Q: What does DFT-r2SCAN give for Rh2TcTi3 [No. 123]?
A: The formation energy is -0.8 eV atom⁻¹.

Task: estimate the r2SCAN+rVV10 result for K2Dy4Cu4S9 [C2/m].
Answer: formation energy -1.7 eV atom⁻¹

Q: What does r2SCANh give for ordered Mg0.875Cd0.0625Zn0.0625O [No. 123]?
A: The formation energy is -2.8 eV atom⁻¹.

Q: What does r2SCAN+rVV10 give for InNiLi2 [No. 216]?
A: The formation energy is -0.2 eV atom⁻¹.

Task: estimate the r2SCAN+U result for low-temperature orthorhombic NiLa2O4.
Answer: formation energy -3.0 eV atom⁻¹

Task: estimate the DFT-r2SCAN result for LaNi5H7 [Cmc21].
Answer: formation energy -0.2 eV atom⁻¹

Task: estimate the r2SCAN+U result for MoCu2O4 [No. 141].
Answer: formation energy -1.3 eV atom⁻¹

Q: What does DFT-r2SCAN give for Co9EuSi2 [No. 141]?
A: The formation energy is -0.1 eV atom⁻¹.

Task: estimate the DFT-r2SCAN result for GaK3O3 [No. 12].
Answer: formation energy -1.8 eV atom⁻¹

Task: estimate the DFT-r2SCAN result for MnTb2C4 [No. 72].
Answer: formation energy -0.4 eV atom⁻¹

Q: What does rev-vdW-DF2 give for Ga2Sr2I [No. 194]?
A: The formation energy is -0.9 eV atom⁻¹.

Task: estimate the DFT-HSE06 result for Cu2MgIn2S5 [C2221].
Answer: formation energy -0.8 eV atom⁻¹